Simulation summary

Task: estimate the ωB97M-V//ωB97X-D3(BJ) result for cleavage of free ZnF(NH2)⁺ into ZnF and NH2 with the charge remaining on ZnF (remark: not checked against measurements).
Answer: reaction energy for dissociation at 0 K 3.30 eV

Task: estimate the ωB97M-V//ωB97X-D3(BJ) result for the gas-phase dissociation TaCl2(NMe2)⁺ → TaCl(NMe2)⁺ + Cl (remark: not checked against measurements; a ground state's spin is unsure).
Answer: reaction energy for dissociation at 0 K 5.00 eV